[r²SCAN+U] Sr2NiAsO6 in Fm-3m: Vzz(Sr) = 0.00 ×10²¹ V/m², Vzz(Ni) = 0.00 ×10²¹ V/m², Vzz(As) = 0.00 ×10²¹ V/m², Vzz(O) = 9.69 ×10²¹ V/m², oxygen electric field gradient (EFG) asymmetry parameter = 0.00, magnitude of CQ(O) = 6.00 MHz
[r²SCAN+rVV10] Na3Bi2CrSe6 in C2/m: Vzz(Bi) = 3.25 ×10²¹ V/m², bismuth electric field gradient (EFG) asymmetry parameter = 0.24, magnitude of CQ(Bi) = 33.1 MHz, highest-frequency Bi NQR line = 5.50 MHz, Vzz(Cr) = -0.53 ×10²¹ V/m², chromium electric field gradient (EFG) asymmetry parameter = 0.38
[r²SCAN] Sr2AgN in Cmcm: Vzz(Ag) = 4.80 ×10²¹ V/m², silver electric field gradient (EFG) asymmetry parameter = 0.98, Vzz(N) = -0.80 ×10²¹ V/m², nitrogen electric field gradient (EFG) asymmetry parameter = 0.47, magnitude of CQ(N) = 0.397 MHz, highest-frequency N NQR line = 0.344 MHz
[r²SCAN+rVV10] C15H15ClF3NO3S in P-1: Vzz(N) = -6.97 ×10²¹ V/m², nitrogen electric field gradient (EFG) asymmetry parameter = 0.41, magnitude of CQ(N) = 3.44 MHz, highest-frequency N NQR line = 2.93 MHz, Vzz(S) = 16.6 ×10²¹ V/m², sulfur electric field gradient (EFG) asymmetry parameter = 0.58